First-principles data

[r2SCAN with hybrid band edges] amorphous Hf0.8La0.2O1.38N0.35 on 4H-SiC (remark: a learned potential made the glass; this method failed a lab check: barrier for electrons): conduction band offset (Hf0.8La0.2O1.38N0.35 relative to 4H-SiC) = 0.334 eV
[r2SCAN with HSE06 band edges] crystalline MoTa on amorphous HfSiO4 with 7 O/nm² between them (remark: a learned potential made the glass; doubtful): p-type SBH = 4.211 eV
[r2SCAN+rVV10 with HSE06 band edges] film of Hf2N2S (0001) on MgO (100): hole barrier from Hf2N2S into MgO = 1.71 eV, electron barrier from MgO into Hf2N2S = -3.23 eV
[r2SCAN] Ga3Si/a-HfO2 interface (remark: a learned potential made the glass): vacuum WF of the gate electrode with the dielectric removed = 4.298 eV, unrelaxed interfacial separation energy per unit area = 1.167 J/m^2
[r2SCAN+rVV10] MgO (100) on an AlSb (110) substrate: separation work = 0.44 J/m^2, minimum distance across the interface d_min = 1.82 Å, interfacial dipole = -2.10 eV
[r2SCAN] a-Hf0.7B0.3O1.59N0.18 on GaN (remark: a learned potential made the glass): insulator density = 7.428 g/cm^3, insulator's high-frequency relative permittivity ε∞ = 3.824
[r2SCAN with HSE06 band edges] RuO2 on CdTe(110) (remark: this method failed a lab check: a barrier's change between two contacts on one III–V crystal; this method failed a lab check: a barrier's change between two nitrides or other such compounds on Si or Ge): n-type SBH = 0.51 eV, p-type SBH = 0.73 eV
[r2SCAN+rVV10] P-3m1 Sb2Te(0001) on Pca21 HfO2(100): minimum distance across the interface d_min = 3.04 Å, interfacial dipole = -0.56 eV